Calculations on Ag1 Br12 Mn5 in #12 with r2SCAN+U+rVV10 yield an effective mass of electrons along the crystallographic a axis of 2.8 mₑ, a conduction-band effective mass along b of 5.4 mₑ and an electron effective mass perpendicular to the ab plane of 48 mₑ.
Calculations on Al4 C2 S1 Se1 in #82 with r²SCAN yield a conduction-band effective mass parallel to the ab plane of 0.28 mₑ and a me* along c of 0.51 mₑ.
Calculations on TlHgMnCl5 in C2/c with r2SCAN+U+rVV10 yield a me* along c of 0.89 mₑ, a conduction-band effective mass along b of 3.3 mₑ and an electron effective mass perpendicular to the bc plane of 4.0 mₑ.
Calculations on Cu1 O5 Se2 in #14 with r²SCAN yield a conduction-band effective mass along b of 13 mₑ.